DFT results

At the GGA-PBEsol level, 15R-silicon carbide (R3m, rhombohedral) (-0.5% uniaxial strain along [0001]) shows an electron band mass of 0.35 m_e. Experimentally, unstrained SiC (15R, R3m) has an electron mass of 1 m_e. According to SevenNet-0 (machine-learned potential), ZrGe2SiTe8 (C2/m) (remark: doubtful: it relaxed to a cell whose proportions differ from the given one's by over 8%) has an enthalpy of formation of -0.20 eV per atom. According to GGA-PBEsol, ordered Sc0.75Ga0.25N (C2/m, monoclinic) has a cell volume per atom of 10.8 Å³ per atom. At the SevenNet-0 (machine-learned potential) level, Si4GeC3 (P-43m) (-1% biaxial strain in the (110) plane) shows a cell volume per atom of 12.6 Å³ per atom. At the r²SCAN level, a sheet of WVS4 (-1.5% biaxial strain in its plane) shows a WF of 5.95 eV. According to GGA-PBE, NbO6Pb2Zr (Pmm2, orthorhombic) has a DOS at the Fermi level of 0.310 states/eV per atom. At the HSE level, an isolated sheet of ordered GeS0.5Se0.5 shows a VBM depth below vacuum of 4.54 eV. At the PBEsol+D3(BJ) level, Hf4Se3S5 (P3m1) shows a cell volume per atom of 21.2 Å³ per atom. At the rVV10 level, PbS2Se2W (Cm, monoclinic) (remark: doubtful) shows an average DOS within approximately ±0.2 eV of the Fermi level of 0.271 states/eV per atom. According to GGA-PBEsol, In2GaAlN4 (P3m1) (-1.6% biaxial strain in the (0001) plane) has a calculated minimum direct band gap of 0.392 eV. At the GGA-PBEsol level, CNbPV (P-6m2, hexagonal) (-0.8% biaxial strain in the (10-10) plane) shows an average DOS within approximately ±0.2 eV of the Fermi level of 0.384 states/eV per atom, a strain energy of 2.272 meV atom⁻¹ and an average in-plane stress (tensile positive) of -3.728 GPa. According to GGA-PBE, CuAu-ordered Ga2SbAs (P-4m2) (+3.38% shear strain between [110] and [001]) has a lowest zone-center optical phonon frequency (negative if imaginary) of 60.03 cm^-1.